{"compound": "NH2/NH-terminated β-Si3N4(0001) (6.0 and 6.0 nm⁻², respectively)", "system": "etch step (*N)2(*NH)SiF + HF(g) → (*N)2SiF2···*NH2 (HF adding across the Si-N back bond (to *NH)), lateral cell area of 1.50 nm²", "method": "rev-vdW-DF2//r²SCAN+rVV10", "remark": "not checked against measurements", "pre-reaction adsorption energy, negative for a bound state [eV]": -0.74, "reaction energy from the separated reactants to the product [eV]": 0.22, "energy of reaction at the most stable site found, referenced to the separated reactants [eV]": 0.16}